DFT results

Crystal & Space group & System & Theory & Remark & Result & expt. \\
\hline
antiperovskite Ba$_3$SnO & Pm$\bar{3}$m, no. 221 & - & B1WC & doubtful: the k-points may have missed a band edge, or a crossing of bands & calculated energy band gap 0.33 eV & - \\
TiCo & Pm$\bar{3}$m, no. 221 & - & r²SCAN & - & density of electronic states g(E) within roughly 0.4 eV on either side of the Fermi level 0.598 states/eV per atom; electron spin polarization in an energy window around E$_F$ 64.19 %; highest spin moment of any atom 1.394 μB & - \\
SnS & P21/m & - & rev-vdW-DF2 & - & effective mass of electrons 0.21 m_0 & SnS (Pnma): electron mass 0.45 m_e (density-of-states, approximate) \\
TiVB$_2$ & Amm2, no. 38 & 1 + 1 superlattice & r2SCAN-L & - & density of electronic states g(E) within roughly 0.4 eV on either side of the Fermi level 0.443 states/eV per atom & - \\
TaPd & P4/nmm, no. 129 & - & PET-MAD-S 1.6 (machine-learned potential) & - & heat of formation -0.37 eV atom⁻¹ & - \\
Na$_2$Sr$_2$ZnHgBi$_2$ & P$\bar{4}$m2, no. 115 & 3 + 3 superlattice & HSE & - & volumetric mass density 6.132 g/cm³; avg. NN distance r$_{NN}$ 3.410 Å; unit cell dimension a 5.574 Å; c-axis lattice parameter 23.66 Å; avg. distance from Hg to its 8 NNs 3.422 Å; avg. distance from Zn to its 8 NNs 3.406 Å & - \\
Cu2AuGaSe2S2 & Fmm2 & 1 + 1 superlattice & r²SCAN & - & density of electronic states g(E) within roughly 0.4 eV on either side of the Fermi level 0.569 states/eV per atom & - \\
BaCaSi4 & P6/mmm & 2 + 2 superlattice & PET-OMAD-S (machine-learned potential) & - & compression modulus 55 GPa & - \\
HfZrSi$_2$Se$_8$ & I$\bar{4}$, no. 82 & - & GGA-PBEsol & - & density of electronic states g(E) within roughly 0.4 eV on either side of the Fermi level 0.186 states/eV per atom & - \\
HfTiCo2Pd2In2 & P4mm & 1 + 1 superlattice & r²SCAN & - & total magnetic moment per atom 0.26 μB per atom & - \\
ScAlTe$_3$ & Imm2, no. 44 & 1 + 1 superlattice & WC & doubtful & effective mass of electrons 1.67 m_0 & - \\
CoSi (cobalt monosilicide) & Pnma, no. 62 & - & r²SCAN & - & volume per atom 11.3 Å³ per atom & - \\